r2SCAN with HSE06 band edges predicts that N on F's site in Y(CN2)F (space group P21/m) (in equilibrium with the phases into which the crystal would decompose) has a formation energy with Fermi level in mid gap of 3.21 eV.
HSE06 predicts that the (101) surface of CaGe(PO4)2 (space group C2/m) (ending in 2 O over 2 O and P, from the bulk band edges) has an ionization energy of 8.77 eV.
HSE06 predicts that the (114) surface of MgCdS2 (space group P-4m2) (ending in MgCdS2 over MgCdS2, from the bulk band edges) has an electron affinity of 3.83 eV.
r2SCAN predicts that a neutral Al vacancy in AlTi4N3 (space group P63/mmc) (Al-rich) has a formation energy of 3.41 eV.
r2SCAN with HSE06 band edges predicts that Pr vacancy in NaPrO2 (space group I41/amd) (in the growth that favours it most) has a formation energy with Fermi level at valence band top (charge +1) of 4.29 eV, a formation energy with Fermi level at valence band top (charge -1) of 5.66 eV, a formation energy with Fermi level at valence band top (charge -2) of 6.87 eV and a formation energy with Fermi level at valence band top (charge -3) of 8.85 eV.
r2SCAN with HSE06 band edges gives a silver interstitial (Ag_{i}) in AgBi3O10P2 (space group P1) a zero phonon line (hole capture at charge 0) of 2.44 eV, a relaxation energy (hole capture at charge 0) of 0.73 eV, an emission peak if radiative (hole capture at charge 0) of 1.70 eV and an emission width at 300 K (hole capture at charge 0) of 0.54 eV.
r2SCAN+rVV10 with HSE06 band edges predicts that silicon on the selenium site (Si_{Se}) in Se2Si (space group P21/c) (4e site, x = 0.49, y = 0.19, z = 0.73, in the growth limit that most favours the defect) has a formation energy with Fermi level at valence band top (charge +2) of 1.20 eV, a formation energy with Fermi level at valence band top (charge +1) of 1.26 eV, a formation energy with Fermi level at valence band top (charge 0) of 2.22 eV, a formation energy with Fermi level at valence band top (charge -1) of 4.29 eV and a formation energy with Fermi level at valence band top (charge -2) of 6.96 eV.
r2SCAN gives a self-trapped hole in Cd2HgO3 (space group R-3m) (remark: no self-trapped carrier was found) a trapping energy of 0.00 eV.
r2SCAN predicts that L12 Co3V(100) (VCo-terminated, with 2 Co beneath and, on the other side, terminated by 2 Co, with VCo beneath) has a mean surface energy of 2.74 J/m² and a mean tensile surface stress averaged over directions of 1.4 N/m.
HSE06 gives Hf3S8Sn2(100) (space group C2/m) (Sn-terminated, with 4 S beneath, from the bulk band edges) an ionization energy of 4.85 eV.
HSE06 gives a random alloy of Ga0.491Al0.509As (space group F-43m) a calculated band gap with spin-orbit coupling of 1.96 eV and a calculated gap bowing of 0.27 eV.
r2SCAN with HSE06 band edges predicts that an aluminum interstitial (Al_{i}) in Al4O8Ti (space group C2/m) (remark: further charges may be stable) has a unpaired electrons (charge +3) of 0.00 and a unpaired electrons (charge +2) of 1.